First-principles data

Compound; Symmetry; Case; Method; Remark; Surface energy γ [J/m2]; experiment
CrFe4; C2/m; (100) surface, 11.4 Å film; PBEsol; -; 3.02; -
bismuth sulfide (BiS2); C2/m, #12; (001) surface, 13.2 Å film; r²SCAN; -; 0.16; -
HfO2; P42/nmc; (100) surface, 16.2 Å film; PBE; -; 1.16; -
ordered Cd0.5Hg0.5S; P3m1, #156; (11-20) surface, 6.3 Å film; PBE; -; 0.25; -
monoclinic Li2ZrO3; C2/c, #15; (010) surface, 4.5 Å film; r²SCAN; doubtful: it includes the strain energy of another functional's geometry; 2.87; -
WZ GaAs; -; (10-10) surface, 13.7 Å film; bond-order (force field); -; 0.94; GaAs (zinc-blende, F-43m): surface energy = 0.86 J/m² ((110) face)
monoclinic NaOH; -; (010) surface, 8.4 Å film; PBE+D3(BJ); doubtful: it includes the strain energy of another functional's geometry; 0.60; -
YSc2N3; I4/mmm; (110) surface, 6.9 Å film; r²SCAN; -; 1.13; -